1. CuPSe (space group Pnma), electrons in the conduction band: r2SCAN with spin–orbit coupling (remark: The undoped crystal's own electrons and holes change the coefficient by 10 μV/K or more up to 10²¹ per cm³ at 300 K, up to 10²¹ at 600 K and up to 10²¹ at 900 K, and the second set's often at heavier doping and lower temperature too. Those values hang on the overlap, and on giving electrons and holes the same relaxation time. r2SCAN can close a real gap) Seebeck coefficient at 600 K and a carrier concentration of 1e+18 cm⁻³ -20 μV/K, Seebeck coefficient at 600 K and a carrier concentration of 1e+19 cm⁻³ -21 μV/K, Seebeck coefficient at 600 K and a carrier concentration of 1e+20 cm⁻³ -24 μV/K, Seebeck coefficient at 600 K and a carrier concentration of 1e+21 cm⁻³ -42 μV/K
2. spinel Sn3N4 (space group Fd-3m), holes: r2SCAN with spin–orbit coupling (remark: The undoped crystal's own electrons and holes change the coefficient by 10 μV/K or more up to 10¹⁹ per cm³ at 900 K, and the second set's often at heavier doping and lower temperature too. Those values, of which some even have their sign reversed, hang on the gap, and on giving electrons and holes the same relaxation time. r2SCAN usually makes a gap too narrow. HSE06 gives these bands a gap of 1.64 eV) Seebeck coefficient at 600 K and a carrier concentration of 1e+18 cm⁻³ 874 μV/K, Seebeck coefficient at 600 K and a carrier concentration of 1e+19 cm⁻³ 684 μV/K, Seebeck coefficient at 600 K and a carrier concentration of 1e+20 cm⁻³ 485 μV/K, Seebeck coefficient at 600 K and a carrier concentration of 1e+21 cm⁻³ 286 μV/K
3. fluoborite (Mg3(BO3)F3), electrons in the conduction band: HSE06 with spin–orbit coupling Seebeck coefficient at 600 K and a carrier concentration of 1e+18 cm⁻³ -497 μV/K, Seebeck coefficient at 600 K and a carrier concentration of 1e+19 cm⁻³ -301 μV/K, Seebeck coefficient at 600 K and a carrier concentration of 1e+20 cm⁻³ -126 μV/K
4. RbAuO2 (space group Cmcm), electrons: r2SCAN with spin–orbit coupling Seebeck coefficient at 600 K and a carrier concentration of 1e+18 cm⁻³ -747 μV/K, Seebeck coefficient at 600 K and a carrier concentration of 1e+19 cm⁻³ -549 μV/K, Seebeck coefficient at 600 K and a carrier concentration of 1e+20 cm⁻³ -353 μV/K, Seebeck coefficient at 600 K and a carrier concentration of 1e+21 cm⁻³ -175 μV/K
5. SrTeO3 (space group P21/c), holes: r2SCAN with spin–orbit coupling (remark: The holes are so heavy that they may hop rather than move in bands, which the calculation assumes) Seebeck coefficient at 600 K and a carrier concentration of 1e+18 cm⁻³ 805 μV/K, Seebeck coefficient at 600 K and a carrier concentration of 1e+19 cm⁻³ 607 μV/K, Seebeck coefficient at 600 K and a carrier concentration of 1e+20 cm⁻³ 408 μV/K, Seebeck coefficient at 600 K and a carrier concentration of 1e+21 cm⁻³ 207 μV/K
6. HgBeTe2 (space group Cm), electrons in the conduction band: HSE06 with spin–orbit coupling Seebeck coefficient at 600 K and a carrier concentration of 1e+18 cm⁻³ -567 μV/K, Seebeck coefficient at 600 K and a carrier concentration of 1e+19 cm⁻³ -375 μV/K, Seebeck coefficient at 600 K and a carrier concentration of 1e+20 cm⁻³ -205 μV/K, Seebeck coefficient at 600 K and a carrier concentration of 1e+21 cm⁻³ -72 μV/K
7. Cu2CdGeTe2Se2 (space group C2), p-type carriers: HSE06 with spin–orbit coupling Seebeck coefficient at 600 K and a carrier concentration of 1e+18 cm⁻³ 537 μV/K, Seebeck coefficient at 600 K and a carrier concentration of 1e+19 cm⁻³ 344 μV/K, Seebeck coefficient at 600 K and a carrier concentration of 1e+20 cm⁻³ 177 μV/K, Seebeck coefficient at 600 K and a carrier concentration of 1e+21 cm⁻³ 77 μV/K
8. BaAu2SnSe3S (space group P1), electrons in the conduction band: r2SCAN with spin–orbit coupling (remark: The undoped crystal's own electrons and holes change the coefficient by 10 μV/K or more up to 10¹⁸ per cm³ at 900 K, and the second set's often at heavier doping and lower temperature too. Those values hang on the gap, and on giving electrons and holes the same relaxation time. r2SCAN usually makes a gap too narrow. HSE06 gives these bands a gap of 1.29 eV) Seebeck coefficient at 600 K and a carrier concentration of 1e+18 cm⁻³ -554 μV/K, Seebeck coefficient at 600 K and a carrier concentration of 1e+19 cm⁻³ -360 μV/K, Seebeck coefficient at 600 K and a carrier concentration of 1e+20 cm⁻³ -195 μV/K, Seebeck coefficient at 600 K and a carrier concentration of 1e+21 cm⁻³ -86 μV/K